DFT results

monoclinic Fe3Co2Pt3Ni4 (Pm), neutral Ni vacancy defect (Vac_Ni) (next to 2 Co, 4 Fe and 6 Ni), pure-element reservoirs, 24-atom supercell
functional: hybrid DFT (HSE06)
remark: doubtful: it includes the strain energy of another functional's geometry
formation energy: 2.24 eV

cubic Cs2RbGaF6 (Fm-3m), Cl-for-F substitution (Cl_F), 1 out of 18
functional: DFT (r2SCAN)
substitutional energy: 2.30 eV